* chalcopyrite-type CuPN2: LDA (remark: doubtful: it includes the strain energy of another functional's geometry) energy of formation -0.44 eV/atom
* NiAgPd2In2 [P3m1]: HISS volume 16.2 Å³/atom
* PbFe2Si [P4/mmm, No. 123]: r²SCAN (remark: doubtful) lowest optical phonon at the zone centre (negative if imaginary) 43.00 cm⁻¹
* C8H12S4 [P-1, No. 2], 1.5 GPa: HSE06+D3 calculated smallest direct gap 2.626 eV
* Tl2Pd3SeS [R3m, No. 160]: HSE06 volume 20.6 Å³/atom
* NaNCO [Cm, No. 8]: rVV10 volume 13.8 Å³/atom
* GeCl2F [I4/mmm, No. 139]: PBEsol+D3(BJ) (remark: doubtful: it includes the strain energy of another functional's geometry) energy of formation -1.25 eV/atom
* Ti8AgNiPt2 [P2/m, No. 10]: EAM (force field) shear modulus (Hill average) 34.96 GPa, Young's modulus (Hill average) 95.68 GPa, Poisson's ratio (Hill average) 0.368, longitudinal speed of sound in a polycrystal 4.622 km/s, transverse speed of sound in a polycrystal 2.110 km/s, elastic Debye temperature 277.8 K